Computed values

We ran HSE on W at an interstitial site in alpha-Al2O3 [R-3c] (charge +2, spin 1, about S6 symmetry, nucleus: O with 4 Al at 1.86 to 1.97 Å, 4.26 Å from the atom with the most spin, mean of 6 alike) and found that its isotropic ¹⁷O hyperfine coupling a is -0.60 MHz, its axial ¹⁷O hyperfine coupling b (A∥ = a + 2b) is -0.24 MHz, its quadrupole coupling eQVzz/h of ¹⁷O is 2.22 MHz, its field-gradient asymmetry η is 0.78, its net spin on the atom (in its Voronoi cell) is 0.002 electrons and its net p spin on the atom (in its PAW sphere) is 0.001 electrons.

We ran HSE on a Fe-for-Y substitution in cubic Y2O3 (charge +1, spin 2, on the Y site with 6 O at a mean 2.28 Å, about Ci symmetry, nucleus: O with 1 Fe at 1.94 Å and 3 Y at 2.37 to 2.43 Å, 1.94 Å from the atom with the most spin, mean of 2 alike) and found that its isotropic ¹⁷O hyperfine coupling a is -4.33 MHz, its axial ¹⁷O hyperfine coupling b (A∥ = a + 2b) is 3.79 MHz, its quadrupole coupling eQVzz/h of ¹⁷O is -5.73 MHz, its field-gradient asymmetry η is 0.12, its net spin on the atom (in its Voronoi cell) is -0.003 electrons and its net s spin on the atom (in its PAW sphere) is 0.002 electrons.

We ran DD-PBE0 on HSE06 geometries on Ge on Zr's site next to Si on Zr's site in monoclinic ZrO2 [P21/c] (charge +1, spin 1/2, about C1 symmetry, nucleus: O with 3 Zr at 2.12 to 2.25 Å and 1 O at 2.14 Å, with the most spin) and found that its isotropic ¹⁷O hyperfine coupling a is -73.5 MHz, its axial ¹⁷O hyperfine coupling b (A∥ = a + 2b) is -90.0 MHz, its quadrupole coupling eQVzz/h of ¹⁷O is -8.35 MHz and its net spin on the atom (in its Voronoi cell) is 0.564 electrons.

We ran r2SCAN on HSE06 geometries on N on O's site next to Si on Hf's site in HfO2 [Pca21] (charge 0, spin 1/2, on the O site with 3 Hf at a mean 2.10 Å, about C1 symmetry, nucleus: O with 4 Hf at 2.11 to 2.27 Å, 2.88 Å from the atom with the most spin) (remark: this charge is never the stable one; the electron may be partly the host's own; in a test radical the isotropic part was over 25% off the all-electron value) and found that its isotropic ¹⁷O hyperfine coupling a is -7.40 MHz and its axial ¹⁷O hyperfine coupling b (A∥ = a + 2b) is -3.14 MHz.

We ran r2SCAN on HSE06 geometries on an Al–F defect pair (Al(Zr)–F(O)) in HfZrO4 [Pc] (polar orthorhombic phase, Hf and Zr in alternate (001) planes, charge +1, spin 1/2, on the O site with 2 Hf and 1 Zr at a mean 2.11 Å, about C1 symmetry, nucleus: O with 1 Al at 1.97 Å, 1 Zr at 2.08 Å, 1 Hf at 2.23 Å and 1 O at 2.27 Å, 2.27 Å from the atom with the most spin) (remark: a lower, rearranged state exists; in a test radical the isotropic part was over 25% off the all-electron value) and found that its isotropic ¹⁷O hyperfine coupling a is -64.1 MHz and its axial ¹⁷O hyperfine coupling b (A∥ = a + 2b) is -44.9 MHz.